[ωB97M-V//ωB97X-D3(BJ)] gaseous TaH4, name: tantalum tetrahydride: Ta 5d share of the extra electron's orbital in the relaxed anion = 99 %, root-mean-square radius of the extra electron's orbital in the relaxed anion = 1.4 Å
[ωB97M-V//ωB97X-D3(BJ)] gaseous TaF4(NHMe), name: tetrafluoro(methylamido)tantalum: Ta 5d share of the extra electron's orbital in the relaxed anion = 72 %, F 2p share of the extra electron's orbital in the relaxed anion = 13 %, share of the extra electron's orbital in the relaxed anion that lies outside the free atoms' occupied shells = 8 %, root-mean-square radius of the extra electron's orbital in the relaxed anion = 1.5 Å